Calculated properties

Within ωB97M-V/SMD//B3LYP-D4 with no outer waters, the conversion of [Ge(OH)4] to [Ge(C6H6O7)(OH)2(H2O)] in water with uptake of C6H8O7 and release of H2O (ligand, in any protonation state: citrate) (remark: not checked against measurements, and ωB97M-V/SMD's mean absolute error on binding constants is 8.1 log units) is found to have a base-10 logarithm of the equilibrium constant at 25 °C of -1.6 and a standard reaction free energy ΔG° at 25 °C of 9.4 kJ mol⁻¹.
Within RPBE, H at the Σ11 (332)[1-10] symmetric tilt grain boundary in bcc Mo (one solute atom per 0.93 nm²) (remark: the same calculation in r2SCAN missed its lab check) is found to have an E_seg at the most stable segregation site, relative to an interstitial site in bulk Mo (negative if bound) of -0.77 eV.
polar orthorhombic (Pca21) HfO2 with Al on 6.25% of the cation sites, Si on 3.12% of the cation sites and compensating vacancies on 1.56% of the O sites (stress-free, one quasi-random Hf29Al2SiO63 cell, uniform polarization reversal with the polar and spacer layers swapping roles) was studied in HSE06 on r2SCAN+rVV10 geometries (remark: not checked against measurements; the saddle didn't fully converge; the band's highest image may be no saddle; may be too low, as this method's own top may lie elsewhere), where its ΔEsw (switching barrier) equals 29.7 meV per formula unit.
Within scalar-relativistic r2SCAN, an isolated pair of neutral Te and Pb atoms (lowest electronic state found, spin-unrestricted) is found to have a Nα − Nβ at R = 1 Å of 0.00, a Nα − Nβ at R = 1.1 Å of 0.00, a Nα − Nβ at R = 1.2 Å of 0.00, a Nα − Nβ at R = 1.3 Å of 0.00, a Nα − Nβ at R = 1.4 Å of 0.00 and a Nα − Nβ at R = 1.5 Å of 0.00.
An O atom (bonded to 2 In and 2 Zn; 3.34 Å from the defect) at interstitial H (charge -1; as a hydroxyl; nearest metals In at 2.5 Å, In at 2.7 Å, Zn at 2.8 Å, Zn at 2.8 Å and In at 2.9 Å) in amorphous indium gallium zinc oxide with an atomic ratio of In:Ga:Zn = 2:1:1 was studied in r²SCAN (remark: such values missed their lab check; a learned potential made the glass; the structure isn't a minimum in HSE06; metals trap two of the electrons, and in HSE06 such forms are almost never as stable as charge +1; includes a lasting rearrangement of the glass), where its ¹⁷O quadrupole coupling constant (C_Q) equals 3.09 MHz and its electric field gradient asymmetry parameter equals 0.70.
adsorbed HCl on the Si-terminated (011) facet of PtSi (axes chosen so that b < a < c) was studied in RPBE//rev-vdW-DF2 (remark: the same calculation in rev-vdW-DF2 missed its lab check), where its surface binding energy of the adsorbate, Eb (negative if bound) equals 0.05 eV.
the product complex of the gas-phase silylation Hf(CH3O)4 + SiH4 → Hf(CH3O)3(SiH3) + CH3OH (singlet) was studied in r2SCAN-D4//ωB97X-D3(BJ) (remark: not checked against measurements), where its enthalpy relative to the separated reactants at 298 K equals 100.7 kJ mol⁻¹.
A Ga atom (bonded to 4 O; 2.62 Å from the defect) at interstitial H (charge -1; as H on metal; nearest metals In at 1.7 Å, Ga at 2.5 Å, Ga at 2.6 Å, Ga at 3.3 Å and Ga at 3.3 Å) in amorphous indium gallium zinc oxide with an atomic ratio of In:Ga:Zn = 2:2:1 was studied in HSE06 on r2SCAN geometries (remark: such values missed their lab check; a learned potential made the glass; the structure isn't a minimum in HSE06; usually not the lowest form at this charge), where its C_Q (e²qQ/h) of ⁷¹Ga equals 36.0 MHz.
Within transition-state theory on ωB97M-V//r2SCAN+rVV10 with a CCSD(T) cluster correction, the reaction N-BCl2* + NH3 + NH3 → N-BCl(NH2)* + NH3·HCl (co-reactant's ligand exchange; following N-H* + BCl3 → N-BCl2* + HCl; the grafted B is bonded to one NH of the surface) on beta-Si3N4 (0001) surface, 6.0 NH2/nm² + 6.0 NH/nm² (lateral cell area of 1.50 nm²) (remark: r2SCAN+rVV10 missed its lab check on barriers; the products lie above the transition state) is found to have a log10 k (s⁻¹) for barrier crossing from the adsorbed state, 100 °C of 5.7, a log10 k (s⁻¹) for barrier crossing from the adsorbed state, 200 °C of 7.2, a log10 k (s⁻¹) for barrier crossing from the adsorbed state, 300 °C of 8.2 and a log10 k (s⁻¹) for barrier crossing from the adsorbed state, 400 °C of 8.8.
Within r2SCAN+rVV10, the reaction Hf(NMe2)4 → C8H23HfN4* + H* (by C-H scission; Hf(NMe2)4 = tetrakis(dimethylamido)hafnium) at a full inhibitor layer of acetic acid (bound by AcOH → C2H3O2* + ½ H2; 6.7 per nm²), less one molecule per cell, on Cu(111) (clean surface) (slab cell with a surface area of 1.48 nm²) is found to have a Bader charge of the reacting Cu atom at the transition state of 0.11 e, a Bader charge of the reacting C atom at the transition state of 0.52 e and a Bader charge of the reacting H atom at the transition state of -0.24 e.
Within DFT-LDA, Ga-doped polar orthorhombic Hf0.5Zr0.5O2 (Pca2₁) with Ga on 6.25% of cation sites and charge-compensating vacancies on 1.56% of O sites (ε_biax = +1%, (111) film, one Hf15Zr15Ga2O63 SQS, monodomain, axes: 1 long, 3 along P (P = 0 in fluorite)) (remark: not checked against measurements) is found to have a C11 of 347 GPa, a C22 of 385 GPa, a C33 of 390 GPa, a C23 of 133 GPa, a C13 of 112 GPa and a C12 of 139 GPa.
The reaction Zn(HCOO)2* → Zn vacancy + Zn(HCOO)2(g) at a top Zn atom (originally bonded to 4 F and 1 O) on fluorinated wurtzite ZnO(10-10) with 11.9 F/nm² (A = 1.34 nm² per surface cell) was studied in HSE06-D3(BJ)//r2SCAN+rVV10 (remark: not checked against measurements; the surface is metastable, as it has a lower form), where its energy to desorb the etch product equals 2.90 eV.
Within r2SCAN+rVV10, the band of the bend of OH bonded to two Al (the highest in wavenumber of 3 such; 5 modes per cell) at the reacting site before the step O-H* + MoF6 → O-MoF5* + HF on hydroxylated α-Al2O3(0001) (15.3 bridging OH/nm²) (A_cell = 1.4 nm²) (remark: not checked against measurements) is found to have an out-of-plane IR intensity per cell of 37 km/mol.
An In atom (neighbours O at 2.03, 2.09, 2.20, 2.24 and 2.34 Å; nearest metal Zn at 2.88 Å; 2.65 Å from the defect) at interstitial H (charge +1; as a hydroxyl; nearest metals Zn at 2.5 Å, Zn at 2.6 Å, In at 2.7 Å, Zn at 2.9 Å and Zn at 3.0 Å) in melt-quenched amorphous InGaZnO4 (quench rate 3 K/ps) was studied in HSE06 ΔSCF on r2SCAN geometries (remark: not checked against measurements; a learned potential made the glass; without the cell's charged background, about 0.2 eV higher per unit of positive charge), where its XPS chemical shift ΔEb of the In 3d level relative to its mean in the defect-free film equals 0.69 eV.
Within ωB97M-V/C-PCM//B3LYP-D4, the aqueous cleavage of the Si-O bond of Si(CH3)2F-OSiH3 (a cluster model of a low-k organosilicate) by water (3 further explicit waters, in pure water, associative path) (remark: this method missed its lab check; a lower path may exist) is found to have a Gibbs energy of activation at 25 °C taken as the largest increase from the reactants or any preceding minimum of 116.6 kJ mol⁻¹ and a base-10 logarithm of the per-bond Eyring rate (s⁻¹) in neat water at 25 °C of -7.6.
The etch step (*Ge)2(*SiF)GeF + F(g) → (*Ge)(*SiF)GeF2 + *Ge• (F• breaking the Ge-Ge back bond) on Si0.5Ge0.5(100)-(2×1) surface, each dimer atom capped by one F (A = 1.22 nm² per surface cell) was studied in r2SCAN+rVV10 (remark: not checked against measurements; its electronic state is in doubt; one random arrangement of the alloy), where its reaction energy with the separated reactants as the zero of energy equals -3.14 eV.
Within PBEsol ΔSCF on r2SCAN+rVV10 geometries, a Ge atom (in GeH3; bonded to 3 H, and to Ge of the surface) of reacted GeH4 (split into GeH3 (on Ge) and H (on Ge)) on p(2×2) asymmetric-dimer reconstruction of clean Ge(100) (0.78 nm⁻² coverage) (remark: not checked against measurements; a 3p hole stands in for the 3d one; other products may be lower) is found to have a Ge 3d5/2 core-level shift with respect to Ge bound to 4 H atoms in gaseous GeH4 of -2.11 eV.
Within r²SCAN, a dangling bond of Si3≡Si• type near the Si(001)/HfO2 interface (0.7 Å into the Si from interface 2, the lower (001) face of Si against HfO2, total charge 0, reaction: Si• + NH3 → Si-NH2 + H) (remark: one path at one site in one model; the released atom ends up bonded, not free; more than one step, with one saddle converged; not checked against measurements) is found to have a forward reaction barrier of 1.10 eV and a reverse barrier of 1.18 eV.
The model's 8 O atoms bonded to two Si and one Ti in the amorphous SiO2 in a stack of TiN(001)/a-SiO2/TiN(001) stack with 1.7 extra O atoms per nm² was studied in PBEsol on r2SCAN geometries (remark: atoms' shifts narrowly missed their lab check; one small model of the interface; the shift's zero is unsure by a few tenths of an eV), where its mean oxygen 1s core-level binding-energy shift (initial state) from the average over the amorphous SiO2 region 3 to 5.5 Å from the metal equals 0.65 eV, its minimum O 1s initial-state CLS with respect to the average line position 3–5.5 Å from the metal in a-SiO2 equals 0.39 eV and its maximum initial-state contribution to the O 1s binding-energy shift, measured from the mean line 3 to 5.5 Å into the amorphous SiO2 from the metal equals 1.22 eV.
Within HSE06 on r2SCAN geometries, an In atom (bonded to 5 O; 3.67 Å from the defect) at an O vacancy (charge +2; the missing O was bonded to 1 Ga and 3 Zn; nearest metals Ga at 1.8 Å, Zn at 2.0 Å, Zn at 2.2 Å, Zn at 2.7 Å and In at 3.6 Å) in amorphous In-Ga-Zn oxide (In:Ga:Zn = 2:1:2) (remark: such values missed their lab check, which had only other elements; a learned potential made the glass) is found to have a quadrupole coupling constant C_Q of ¹¹⁵In of 225 MHz.
the gas-phase reaction Co(CF3)(CO)4 → Co(CF3)(CO)3 + CO was studied in r2SCAN-D4//PBE0-D3(BJ) (remark: this method missed its lab check; a ground state's spin is unsure), where its reaction enthalpy for bond cleavage at 298 K equals 161.3 kJ mol⁻¹.
atomic Cl adsorbed on Si(111), with one H on each top Si atom (coverage 0.87 per nm²) was studied in r2SCAN+rVV10 (remark: a bond of the surface opens), where its vacuum level shift upon adsorption equals 0.27 eV and its absolute net spin population of the adsorbate from Hirshfeld analysis equals 0.05 μB.
An In atom (neighbours O at 2.10, 2.14, 2.17, 2.21, 2.29 and 2.51 Å; nearest metal Zn at 2.90 Å; 2.34 Å from the defect) at interstitial H (charge +1; as a hydroxyl; nearest metals Zn at 2.3 Å, In at 2.3 Å, Zn at 2.4 Å, Ga at 2.7 Å and Zn at 3.0 Å) in amorphous indium gallium zinc oxide with an atomic ratio of In:Ga:Zn = 2:1:3 was studied in HSE06 ΔSCF on r2SCAN geometries (remark: not checked against measurements; a learned potential made the glass; without the cell's charged background, about 0.2 eV higher per unit of positive charge), where its XPS chemical shift ΔEb of the In 3d level relative to its mean in the defect-free film equals 0.42 eV.
Within r²SCAN, an O atom (neighbours Ga at 1.84 Å (which has 4 O), Ga at 1.85 Å (3 O), Zn at 1.97 Å (4 O); 2.59 Å from the defect) at an O vacancy (charge +1; the missing O was bonded to 2 Ga and 1 Zn; nearest metals Ga at 1.8 Å, Zn at 2.4 Å, Ga at 3.0 Å, Ga at 3.1 Å and Ga at 3.2 Å) in amorphous Ga-Zn oxide (Ga:Zn = 2:1) (remark: a learned potential made the glass; this form is never the stable one in HSE06) is found to have a s-channel spin population in the atom's projector augmented-wave sphere of 0.007 electrons and an atomic p spin population (PAW sphere) of 0.059 electrons.